According to rVV10, a neutral P monovacancy (V_P) (next to 2 B) in GaB3N2P2 (Cm) (32-atom simulation cell) has an electronic density of states near the Fermi level (within about 0.4 eV) of 0.154 states/eV per atom.

According to HSE12s, Si substituting for Al (6-fold site) in Cu2Al3 (P-3m1) (1 in 18) has an electronic density of states near the Fermi level (within about 0.4 eV) of 0.235 states/eV per atom.

According to r2SCAN+D3(BJ)-ATM, an In dopant on an Al site (In_Al) (next to 1 N) in Al3Ga2N3P2 (R3m) (1 in every 12 substituted) has an electronic density of states near the Fermi level (within about 0.4 eV) of 0.070 states/eV per atom.

According to DFT-r2SCAN, a neutral Ge monovacancy (V_Ge) (site 3 of 3) in Pd4La2Ge3As (P4mm) (30-atom simulation cell) has an electronic density of states near the Fermi level (within about 0.4 eV) of 0.555 states/eV per atom.

According to DFT-r2SCAN, Ti2Hf2Sr4O11 (Pm) has an electronic density of states near the Fermi level (within about 0.4 eV) of 0.224 states/eV per atom and a mixing energy relative to Sr4Ti4O11 and Sr4Hf4O11 in the Pmm2 structure of 17.87 meV/atom.

According to DFT-r2SCAN, GaZn2Ag (P4/mmm) (remark: doubtful: the k-mesh, or the interpolation on it, may be too coarse) has an electronic density of states near the Fermi level (within about 0.4 eV) of 0.262 states/eV per atom.

At the DFT-r2SCAN level, the neutral Mg self-interstitial (Mg_i) in ScMg7 (Fm-3m) (64-atom simulation cell) shows an electronic density of states near the Fermi level (within about 0.4 eV) of 0.650 states/eV per atom.

According to DFT-r2SCAN, W3Si5C8 (Cm) has an electronic density of states near the Fermi level (within about 0.4 eV) of 0.197 states/eV per atom.

According to optB88-vdW, a neutral Ca monovacancy (V_Ca) (16-fold site) in Cu2Pt7Ca3 (C2/m) (36-atom simulation cell) has an electronic density of states near the Fermi level (within about 0.4 eV) of 0.510 states/eV per atom.

According to rev-vdW-DF2, a neutral interstitial H atom (H_i) in NiRu2B2 (P4/mbm) (40-atom simulation cell) has an electronic density of states near the Fermi level (within about 0.4 eV) of 0.638 states/eV per atom.

According to r2SCAN-L, IrLaSbO (P4/nmm) has an electronic density of states near the Fermi level (within about 0.4 eV) of 0.372 states/eV per atom.

At the OFR2 level, Sb substituting for Ca in CaMoO3 (Pnma) (12.5% Sb) shows an electronic density of states near the Fermi level (within about 0.4 eV) of 0.520 states/eV per atom.

According to r2SCAN+rVV10, a Ti dopant on a Zr site (Ti_Zr) (13-fold site) in Zr3Fe2Si4 (C2/m) (1 in every 9 substituted) has an electronic density of states near the Fermi level (within about 0.4 eV) of 0.519 states/eV per atom.

According to optB88-vdW, a neutral Sc-on-Sn antisite in Sc2SnAs (R-3m) (28-atom cell) has an electronic density of states near the Fermi level (within about 0.4 eV) of 0.620 states/eV per atom.

According to DFT-PBEsol, a Ni dopant on an Au site (Ni_Au) in SnAuMg2 (P4/mmm) (1 in every 8 substituted) (remark: doubtful) has an electronic density of states near the Fermi level (within about 0.4 eV) of 0.335 states/eV per atom.

According to r2SCAN+rVV10, pyrite-type ruthenium(IV) oxide has an electronic density of states near the Fermi level (within about 0.4 eV) of 0.508 states/eV per atom.